DFT results

compound	space group	case	theory	remark	result
Y3Mg2Ir2PtZn	Amm2	(010) surface, ending in Y over Ir	r2SCAN meta-GGA	-	surface energy per unit area 1.31 J/m^2
Ti7TaC8	Fm-3m	Cu in dilute solid solution	r2SCAN meta-GGA	it replaces C; with a chemical potential of -1.02 eV for the replaced atom	ΔH_sol (elemental solute reference) 2.06 eV
(10-10)-oriented ScAgGe surface	P-62m	Ag termination above Ge	r2SCAN meta-GGA	-	vacuum work function 4.20 eV
Co2ScSnO6	R3	(11-20) surface, ending in O over 2 O, from the bulk band edges	r²SCAN+U	-	IP 6.79 eV
(100)-oriented NbCoRuZn surface	F-43m	CoRu termination above NbZn	r2SCAN meta-GGA	-	vacuum work function 4.29 eV
(100)-oriented MgBeSi2P4 surface	I-4	2 P termination above MgBeSi2, from the bulk band edges	r2SCAN meta-GGA	-	IP 5.58 eV
wurtzite ZnO	-	In–N defect pair (InZn–NO)	HSE06 hybrid DFT	shallow levels aren't counted	max. stable charge state 1 e; lowest stable net charge 0 e
In2O2.812Se0.188	Ia-3	random mixed crystal	r2SCAN meta-GGA	-	enthalpy of mixing 90.3 meV per atom; solid-solution interaction parameter W 2.568 eV per shared site; density 6.96 g/cc; excess volume over the linear Vegard interpolation between end members 0.2 %
SrPdGe3	I4mm	(101) surface, ending in Ge over Pd and, on the other side, ending in Sr over Ge	r2SCAN meta-GGA	-	mean surface energy γ 0.94 J/m^2; azimuthally averaged mean surface stress (tensile > 0) 1.2 N/m
ordered In0.25Ga1.75O3	P-1	missing O atom (VO), Wyck. 2i, x/a = 0.06, y/b = 0.27, z/c = 0.04	r²SCAN with HSE06 band edges	further charges may be stable	(+2/0) thermodynamic transition level above the valence band edge 2.52 eV; (+2/0) thermodynamic transition level below the conduction band edge 1.41 eV
(Co0.25Rh0.75)2MnAl	Fm-3m	random mixed crystal	r2SCAN meta-GGA	-	enthalpy of mixing 11.2 meV per atom; solid-solution interaction parameter W 0.119 eV per shared site; net spin moment ms 1.11 μB/atom; density 8.41 g/cc; excess volume over the linear Vegard interpolation between end members 0.9 %
Bi3SbTe6	R-3m	Bi vacancy	r²SCAN+rVV10 with HSE06 band edges	-	(+1/−3) thermodynamic transition level above the valence band edge 0.18 eV; (+1/−3) thermodynamic transition level below the conduction band edge 0.54 eV